Calculated properties

[r2SCAN+rVV10] a free-standing (001) film of 6 cation layers cut from polar orthorhombic (Pca21) HfO2, polar axis c, in-plane lattice relaxed, with areas as cut, with 1 × (OH⁻ added on the positive face and H⁺ added on the negative face) per 26 Å² cell (remark: not checked against measurements): interlayer spacing between cation layers 1 and 2 (numbered from the positively polarized surface) = 2.420 angstrom, interlayer spacing between cation layers 2 and 3 (numbered from the positively polarized surface) = 2.514 angstrom, interlayer spacing between cation layers 3 and 4 (numbered from the positively polarized surface) = 2.510 angstrom, interlayer spacing between cation layers 4 and 5 (numbered from the positively polarized surface) = 2.535 angstrom, interlayer spacing between cation layers 5 and 6 (numbered from the positively polarized surface) = 2.489 angstrom
[r2SCAN+rVV10] free-standing (001) slab of tetragonal (P42/nmc) ZrO₂ with 6 cation layers, +1.5% biaxially strained bare slab, indexed to a 3.6 × 3.6 × 5.2 Å cell (remark: not checked against measurements; it may have no barrier to the lower form; only metastable): d_1,2 (cation layers numbered from the surface, mean of both surfaces) = 2.723 angstrom, d_2,3 (cation layers numbered from the surface, mean of both surfaces) = 2.601 angstrom, d_3,4 (cation layers numbered from the surface, mean of both surfaces) = 2.606 angstrom
[r2SCAN+rVV10] polar o-phase (Pca21) Hf₀.₅Zr₀.₅O₂ (101) film with 8 layers of metal ions and vacuum on both sides, polarization along c, Hf and Zr on alternating planes, (1×2) surface cell of 74 Å² with 1 extra F⁻ on the positive side and 1 F on O sites on the negative side (remark: not checked against measurements): interlayer spacing between cation layers 1 and 2 (numbered from the positively polarized surface) = 1.401 angstrom, interlayer spacing between cation layers 2 and 3 (numbered from the positively polarized surface) = 1.991 angstrom, interlayer spacing between cation layers 3 and 4 (numbered from the positively polarized surface) = 1.772 angstrom, interlayer spacing between cation layers 4 and 5 (numbered from the positively polarized surface) = 1.847 angstrom, interlayer spacing between cation layers 5 and 6 (numbered from the positively polarized surface) = 1.801 angstrom, interlayer spacing between cation layers 6 and 7 (numbered from the positively polarized surface) = 1.928 angstrom